{"compound": "orthorhombic TaNbAsP", "space_group": "No. 44", "method": "PBEsol", "formation energy from the elements [eV per atom]": -0.86}
{"compound": "ScIn2AlN4", "system": "(010) film, about 8 Å thick (on the ordered crystal's own axes)", "method": "PBE", "ionisation energy [eV]": 4.86}
{"compound": "tetragonal WMoGe₂Si₂", "space_group": "No. 99", "system": "neutral Ge_Si (next to 5 Ge, 4 Mo and 1 W), relative to the pure elements, supercell of 24 atoms", "method": "PBEsol", "formation energy E_f [eV]": 0.50}
{"compound": "trigonal InGaSe₂ (indium gallium selenide)", "space_group": "No. 164", "method": "PBE+D3(BJ)", "remark": "without LO-TO splitting", "top zone-centre optical mode [cm^-1]": 264}
{"compound": "trigonal ZrTiVN₃ (zirconium titanium vanadium nitride)", "space_group": "No. 156", "method": "PBE", "near-Fermi-level density of states (DOS, window half-width ≈ 0.2 eV) [states/eV per atom]": 0.502}
{"compound": "Rh3Te4", "space_group": "C2/m", "system": "(001) surface, 11.8 Å film", "method": "PW91", "near-Fermi-level density of states (DOS, window half-width ≈ 0.2 eV) [states/eV per atom]": 0.742}
{"compound": "iron", "system": "(001) film, thickness ~14 Å, Co replacing the outermost Fe atoms", "method": "r2SCAN", "near-Fermi-level density of states (DOS, window half-width ≈ 0.2 eV) [states/eV per atom]": 0.779, "electron spin polarization in an energy window around EF [%]": -67.66, "maximum spin magnetic moment on a single atom [Bohr magnetons]": 2.740}
{"compound": "monoclinic Sc₅InN₆ (scandium indium nitride)", "space_group": "No. 12", "method": "PET-MAD-S 1.6 (machine-learned potential)", "formation energy from the elements [eV per atom]": -1.84}
{"compound": "hexagonal FeGe", "space_group": "P6/mmm", "system": "(10-10) surface, 7.1 Å film", "method": "PBEsol", "mean NN distance [angstrom]": 2.394, "distance between the top and bottom atomic planes of the slab [angstrom]": 5.444, "minimum atomic pair distance r_min [angstrom]": 2.379}
{"compound": "Ba3TaTi2O9", "space_group": "Cmmm", "method": "PBE", "near-Fermi-level density of states (DOS, window half-width ≈ 0.4 eV) [states/eV per atom]": 0.190}
{"compound": "rock-salt hafnium carbide", "system": "Ge_C, sublattice concentration 1/16", "method": "PBEsol", "near-Fermi-level density of states (DOS, window half-width ≈ 0.4 eV) [states/eV per atom]": 0.154}
{"compound": "WMoTe4", "space_group": "Pmmn", "system": "sheet, 4 layers", "method": "PBE", "EA [eV]": 3.08}
{"compound": "tetragonal Bi₂TiAlO₆ (bismuth titanium aluminum oxide)", "space_group": "No. 107", "method": "PBE", "remark": "doubtful: it includes the strain energy of another functional's geometry", "formation energy from the elements [eV per atom]": -1.99}
{"compound": "monoclinic Pt-Ni-Ag-Al compound PtNiAg₂Al₆", "space_group": "No. 8", "method": "SevenNet-0 (machine-learned potential)", "bulk modulus B0 [GPa]": 112}
{"compound": "monoclinic Ga₃As₂Sb", "space_group": "No. 9", "method": "MACE-MPA-0+D3(BJ) (machine-learned potential)", "volume per atom [Å³/atom]": 24.7}
{"compound": "tetragonal Sr₂ZrTiO₆ (strontium zirconium titanium oxide)", "space_group": "No. 87", "system": "(100)-oriented surface, 11.4 Å thick layer", "method": "PBE", "ionisation energy [eV]": 6.04}